OFR2 run on Zr8C3N2 (C2/m, monoclinic) finished: N(E) within ~0.4 eV of E_F = 0.413 states/eV per atom
r2SCAN-L run on Nb7C3N4 (P-6m2, hexagonal), B incorporated on the C sublattice (site 2 of 2), dopant: B, 16.7% finished: N(E) within ~0.4 eV of E_F = 0.482 states/eV per atom
HISS run on Hf7TaC6N2 (Cm, monoclinic), neutral Hf-site vacancy (site 7 of 7), 48-atom simulation cell finished: N(E) within ~0.4 eV of E_F = 0.114 states/eV per atom
HSE run on Nb6WZn (I4/mmm, tetragonal), neutral W antisite on the Zn site, 32-atom simulation cell finished: N(E) within ~0.4 eV of E_F = 0.789 states/eV per atom
BEEF-vdW run on Y3AlO (Pm-3m, cubic), La incorporated on the Y sublattice, on 1 of 24 sublattice sites finished: N(E) within ~0.4 eV of E_F = 0.602 states/eV per atom
r2SCAN-L run on CaNbIr2Al (F222, orthorhombic) finished: N(E) within ~0.4 eV of E_F = 0.728 states/eV per atom
r²SCAN run on Ti5Sn3 (P6_3/mcm, hexagonal), Bi incorporated on the Sn sublattice, on 1 of 12 sublattice sites finished: N(E) within ~0.4 eV of E_F = 0.855 states/eV per atom
r2SCAN+SOC run on SrHfZr2N4 (R3m), Ti substituting for Zr (site 2 of 2), 1 in 8 finished: N(E) within ~0.4 eV of E_F = 0.247 states/eV per atom
HSE run on TiMoB4 (P6/mmm, hexagonal), neutral B-site vacancy, 24-atom simulation cell finished: N(E) within ~0.4 eV of E_F = 0.252 states/eV per atom
TASK run on 2H-niobium disulfide, Sb incorporated on the Nb sublattice, on 1 of 8 sublattice sites finished: N(E) within ~0.4 eV of E_F = 0.503 states/eV per atom
LDA run on LaCoIn5 (P4/mmm, tetragonal), neutral La antisite on the In site (12-fold site), 28-atom simulation cell finished: N(E) within ~0.4 eV of E_F = 0.602 states/eV per atom
vdW-DF-C09 run on LaAuCu4 (F-43m, cubic) finished: N(E) within ~0.4 eV of E_F = 0.452 states/eV per atom
HSE run on body-centered cubic molybdenum, Ag at a substitutional site, on 1 of 32 sublattice sites finished: N(E) within ~0.4 eV of E_F = 0.458 states/eV per atom
optB88-vdW run on MgY3N (Pm-3m), neutral Mg vacancy, 40-atom cell finished: N(E) within ~0.4 eV of E_F = 0.884 states/eV per atom
r2SCAN+SOC run on TaW3Mo4 (Pmmm, orthorhombic), neutral Mo-site vacancy (next to 8 W), 32-atom simulation cell finished: N(E) within ~0.4 eV of E_F = 0.474 states/eV per atom
HSE run on Ta2NbB6 (P-31m, trigonal), Zr incorporated on the Ta sublattice, on 1 of 6 sublattice sites finished: N(E) within ~0.4 eV of E_F = 0.263 states/eV per atom
HSE run on Pd5CuSe8 (I-4m2, tetragonal), neutral Cu antisite on the Pd site (6-fold site), 28-atom simulation cell finished: N(E) within ~0.4 eV of E_F = 0.350 states/eV per atom
rVV10 run on ZrScAl6 (Fm-3m, cubic) finished: N(E) within ~0.4 eV of E_F = 0.348 states/eV per atom
rVV10 run on SrPd4Si2 (P4_2/mnm, tetragonal), neutral Pd self-interstitial, 28-atom simulation cell finished: N(E) within ~0.4 eV of E_F = 0.395 states/eV per atom
r²SCAN run on A15 W3Si (Pm-3n, cubic) finished: N(E) within ~0.4 eV of E_F = 0.412 states/eV per atom
HSE run on Sc3Ni2In4 (P-6), Pb substituting for In (11-fold site), 1 in 12 finished: N(E) within ~0.4 eV of E_F = 0.261 states/eV per atom
HSE run on B11 TiAg (P4/nmm), Ni substituting for Ag, 25% Ni finished: N(E) within ~0.4 eV of E_F = 0.445 states/eV per atom
BLYP run on Cu8In (Immm, orthorhombic) finished: N(E) within ~0.4 eV of E_F = 0.292 states/eV per atom
GGA-PBEsol run on V6Cr5Al (C2/m, monoclinic), Mn incorporated on the vanadium sublattice (next to 1 Al, 7 Cr and 6 V), on 1 of 12 sublattice sites finished: N(E) within ~0.4 eV of E_F = 0.838 states/eV per atom
LDA run on Sn2Si7C (R3m) finished: N(E) within ~0.4 eV of E_F = 0.129 states/eV per atom
r²SCAN run on LaMnFeSi2 (I-4m2, tetragonal), neutral Si antisite on the Mn site, 25-atom simulation cell finished: N(E) within ~0.4 eV of E_F = 0.604 states/eV per atom, spin polarization near E_F = -39.65 %, net spin magnetization integrated over the cell = 25.77 Bohr magnetons, maximum atom-resolved spin moment = 3.420 Bohr magnetons
HSE03 run on Y2Pt9Sb (P4/mmm, tetragonal), Lu incorporated on the Y sublattice, on 1 of 4 sublattice sites finished: N(E) within ~0.4 eV of E_F = 0.408 states/eV per atom
optB88-vdW run on HfTi4Te10 (P-3m1, trigonal), Se incorporated on the Te sublattice (site 5 of 5), on 1 of 30 sublattice sites finished: N(E) within ~0.4 eV of E_F = 0.505 states/eV per atom
LDA (VWN) run on cubic dititanium carbide, S incorporated on the C sublattice, dopant: S, 25% finished: N(E) within ~0.4 eV of E_F = 0.852 states/eV per atom
BLYP run on MgCu2SnTe4 (P-42m, tetragonal) (remark: doubtful: the average over energy may be far from the value at the Fermi level itself, and can even change the other way) finished: N(E) within ~0.4 eV of E_F = 0.226 states/eV per atom
HSE run on Fe7Ga3 (P-1, triclinic), Cd incorporated on the Ga sublattice (next to 12 Fe), on 1 of 9 sublattice sites finished: N(E) within ~0.4 eV of E_F = 0.372 states/eV per atom, spin polarization near E_F = -36.09 %, net spin magnetization integrated over the cell = 56.76 Bohr magnetons, maximum atom-resolved spin moment = 2.937 Bohr magnetons
r²SCAN run on CuTi2Sb3 (P-4m2, tetragonal), Sn incorporated on the Sb sublattice (5-fold site), on 1 of 12 sublattice sites finished: N(E) within ~0.4 eV of E_F = 0.686 states/eV per atom